First-principles data

A defect pair of tungsten incorporated on the hafnium sublattice and barium incorporated on the hafnium sublattice (WHf–BaHf) in monoclinic hafnium(IV) oxide (space group #14) (charge 0, atom: W with 7 O at 1.84 to 2.32 Å, part of the defect) was studied in PBEsol ΔSCF on r2SCAN geometries (remark: such values missed their lab check, which had only other elements), where its W 4f core-level shift with respect to W_Hf in the +2 charge state equals -0.68 eV.